When crystalline silicon (Fd-3m) doped to 1.5×10²¹ cm⁻³ with substitutional vanadium (3.12 atomic percent) (periodic array of neutral dopants, at the undoped r2SCAN lattice, no spin-orbit coupling) is calculated with LAK on r2SCAN geometries (remark: not checked against measurements; its carriers are neither clearly free nor bound; the valence band edge is ill-defined), the mean energy of the majority-spin V d level in the valence band above the valence band edge is -0.65 eV, the bottom of the majority-spin V d level in the valence band (above the valence band edge) is -1.68 eV, the top of the V d level in the VB, majority spin, relative to the VBM is -0.27 eV, the filling of the valence-band majority-spin V d level is 100 % and the share on V of the majority-spin V d level in the valence band is 58 %.